compound	case	theory	remark	stable charge across the gap of GaN [e]
O vacancy with added F near the Al<sub>2</sub>O<sub>3</sub>/GaN(0001) interface	depth 1.1 Å in a-Al<sub>2</sub>O<sub>3</sub> from interface 2 with the N face (000-1) of GaN	HISS	one site in one model; shallow levels aren't counted	1
interstitial hydrogen close to the interface between Si<sub>3</sub>N<sub>4</sub> and GaN(1-100)	distance to interface 2 = 4.6 Å, in a-Si<sub>3</sub>N<sub>4</sub>, CN(N) = 1 at q = +1, CN(Si) = 1 at q = -1	DFT-r2SCAN	one site in one model; shallow levels aren't counted	1